Calculated properties

Ba₉In₄N (I4/m, #87), (110)-oriented surface, top layer Ba, then In; r2SCAN; half the trace of the surface stress tensor (tensile positive) 0.3 N/m
Ba₂YFe₃O₈ (P4/mmm, #123), (103)-oriented surface, top layer a half-occupied layer of O, then O and O; r²SCAN+U; half the trace of the surface stress tensor (tensile positive) 0.8 N/m
MgBr₂ (P-3m1, #164), (01-13)-oriented surface, top layer Br, then Mg; r²SCAN+rVV10; half the trace of the surface stress tensor (tensile positive) 0.2 N/m
SrCa2P2 (P-3m1), (10-11) surface, ending in Ca over P; r²SCAN+rVV10; half the trace of the surface stress tensor (tensile positive) 1.0 N/m